Calculated properties

a-In–Ga–Zn–O with cation ratio In:Ga:Zn = 3:2:1, O atom (bonded to 2 In and 2 Ga; to 1 In and 2 Ga without the defect; 2.43 Å from the defect) at an O vacancy holding one H (charge -1; as H on metal; the missing O was bonded to 1 In, 1 Ga and 2 Zn; nearest metals Ga at 1.8 Å, Zn at 1.8 Å, In at 2.4 Å, Zn at 2.4 Å and Ga at 2.6 Å) by LAK on r2SCAN geometries (remark: such values missed their lab check; a learned potential made the glass; it may ionize in a larger cell; metals trap two of the electrons, and in HSE06 such forms are almost never as stable as charge +1) -> ¹⁷O C_Q -3.97 MHz
amorphous InGaO_x (In/Ga = 1/5), O atom (bonded to 2 In and 2 Ga at 1.91 to 2.23 Å), sample 3, generated by quenching, no defect introduced by LAK on r2SCAN geometries (remark: such values missed their lab check; a learned potential made the glass) -> ¹⁷O C_Q -2.86 MHz
amorphous InZnO_x (In/Zn = 1/3), O atom (neighbours Zn at 1.95 Å (which has 4 O), In at 2.06 Å (5 O), In at 2.11 Å (6 O), Zn at 2.25 Å (4 O); 2.61 Å from the defect) at an O vacancy with one H 2.1 Å away (charge -1; as H on metal; the missing O was bonded to 2 In and 2 Zn; the metals nearest to the vacant site are Zn at 1.7 Å, In at 2.0 Å, Zn at 2.3 Å, In at 2.6 Å and Zn at 2.6 Å) by DFT-r2SCAN (remark: such values missed their lab check; a learned potential made the glass; it may ionize in a larger cell; metals trap two of the electrons, and in HSE06 such forms are almost never as stable as charge +1) -> ¹⁷O C_Q -2.06 MHz, electric-field-gradient (EFG) asymmetry η 0.66
a-In–Ga–Zn–O with cation ratio In:Ga:Zn = 1:3:6, O atom (bonded to 1 Ga and 3 Zn; 2.91 Å from the defect) at interstitial H (charge -1; as H on metal; nearest metals Zn at 1.6 Å, Zn at 1.7 Å, Zn at 2.9 Å, Zn at 3.1 Å and Zn at 3.2 Å) by HSE06 on r2SCAN geometries (remark: such values missed their lab check; a learned potential made the glass; usually not the lowest form at this charge; includes a lasting rearrangement of the glass) -> ¹⁷O C_Q 1.93 MHz
amorphous GaZnO_x (Ga/Zn = 1/2), O atom (bonded to 3 Zn; 3.87 Å from the defect) at interstitial H (charge -1; as H on metal; nearest metals Zn at 1.6 Å, Zn at 1.7 Å, Zn at 2.0 Å, Zn at 2.7 Å and Zn at 3.4 Å) by LAK on r2SCAN geometries (remark: such values missed their lab check; a learned potential made the glass; usually not the lowest form at this charge) -> ¹⁷O C_Q 4.52 MHz
a-In–Ga–Zn–O with cation ratio In:Ga:Zn = 1:1:2, O atom (bonded to 2 In and 1 Zn at 1.97 to 2.16 Å), sample 8, generated by quenching, no defect introduced by r2SCAN with semicore states (remark: such values missed their lab check; a learned potential made the glass) -> ¹⁷O C_Q 3.78 MHz
amorphous InZnO_x (In/Zn = 2/1), O atom (bonded to 3 In and 1 Zn; 3.25 Å from the defect) at an O vacancy holding one H (charge -1; as H on metal; the missing O was bonded to 2 In and 2 Zn; nearest metals Zn at 2.1 Å, Zn at 2.2 Å, In at 2.5 Å, In at 2.5 Å and In at 3.2 Å) by LAK on r2SCAN geometries (remark: such values missed their lab check; a learned potential made the glass; the structure isn't a minimum in HSE06; it may ionize in a larger cell; metals trap two of the electrons, and in HSE06 such forms are almost never as stable as charge +1; includes a lasting rearrangement of the glass) -> ¹⁷O C_Q 1.82 MHz
amorphous GaZnO_x (Ga/Zn = 2/1), O atom (bonded to 2 Ga and 2 Zn; 3.76 Å from the defect) at an O vacancy (charge +2; the missing O was bonded to 3 Ga; nearest metals Ga at 1.7 Å, Ga at 1.9 Å, Ga at 2.5 Å, Ga at 3.3 Å and Zn at 3.3 Å) by DFT-r2SCAN (remark: such values missed their lab check; a learned potential made the glass; includes a lasting rearrangement of the glass) -> ¹⁷O C_Q -3.66 MHz, electric-field-gradient (EFG) asymmetry η 0.65
amorphous InGaO_x (In/Ga = 3/1), O atom (bonded to 4 In; 3.72 Å from the defect) at interstitial H (charge +1; as a hydroxyl; nearest metals In at 2.4 Å, In at 2.6 Å, Ga at 2.8 Å, In at 2.8 Å and In at 3.0 Å) by HSE06 on r2SCAN geometries (remark: such values missed their lab check; a learned potential made the glass; includes a lasting rearrangement of the glass; the sign means little, as η is near 1) -> ¹⁷O C_Q 1.90 MHz
amorphous In-Ga-Zn oxide (In:Ga:Zn = 5:1:6), O atom (bonded to 2 In and 2 Zn; 3.58 Å from the defect) at interstitial H (charge -1; as a hydroxyl; nearest metals Zn at 2.5 Å, Zn at 2.6 Å, Ga at 2.7 Å, In at 2.7 Å and In at 2.8 Å) by HSE06 on r2SCAN geometries (remark: such values missed their lab check; a learned potential made the glass; it may ionize in a larger cell; metals trap two of the electrons, and in HSE06 such forms are almost never as stable as charge +1; includes a lasting rearrangement of the glass) -> ¹⁷O C_Q 2.25 MHz
amorphous InGaO_x (In/Ga = 1/1), O atom (bonded to 3 In and 1 Ga; 2.99 Å from the defect) at interstitial H (charge +1; as a hydroxyl; nearest metals Ga at 2.5 Å, In at 2.6 Å, In at 2.9 Å, Ga at 3.1 Å and Ga at 3.2 Å) by HSE06 on r2SCAN geometries (remark: such values missed their lab check; a learned potential made the glass) -> ¹⁷O C_Q -2.71 MHz
amorphous InGaO_x (In/Ga = 1/2), O atom (bonded to 3 In; 2.93 Å from the defect) at interstitial H (charge +1; as a hydroxyl; nearest metals Ga at 2.3 Å, In at 2.4 Å, In at 2.6 Å, Ga at 2.7 Å and In at 2.9 Å) by HSE06 on r2SCAN geometries (remark: such values missed their lab check; a learned potential made the glass) -> ¹⁷O C_Q 3.25 MHz
amorphous InZnO_x (In/Zn = 5/1), O atom (bonded to 4 In; 3.51 Å from the defect) at interstitial H (charge -1; as a hydroxyl; nearest metals In at 2.6 Å, In at 2.7 Å, In at 2.7 Å, In at 3.0 Å and In at 3.1 Å) by DFT-r2SCAN (remark: such values missed their lab check; a learned potential made the glass; it may ionize in a larger cell; metals trap two of the electrons, and in HSE06 such forms are almost never as stable as charge +1; includes a lasting rearrangement of the glass) -> ¹⁷O C_Q -2.42 MHz, electric-field-gradient (EFG) asymmetry η 0.89
amorphous In-Ga-Zn oxide (In:Ga:Zn = 3:1:1), O atom (bonded to 3 In and 1 Zn at 2.00 to 2.33 Å), defect-free, quenched sample 7 by LAK on r2SCAN geometries (remark: such values missed their lab check; a learned potential made the glass) -> ¹⁷O C_Q 1.06 MHz
amorphous In-Ga-Zn oxide (In:Ga:Zn = 2:1:2), O atom (bonded to 2 In and 2 Zn at 1.98 to 2.27 Å), defect-free, quenched sample 5 by r2SCAN with semicore states (remark: such values missed their lab check; a learned potential made the glass) -> ¹⁷O C_Q 6.06 MHz
amorphous Ga-Zn oxide (Ga:Zn = 1:5), O atom (bonded to 4 Zn at 1.94 to 1.98 Å), defect-free, quenched sample 4 by r2SCAN with semicore states (remark: such values missed their lab check; a learned potential made the glass) -> ¹⁷O C_Q -1.84 MHz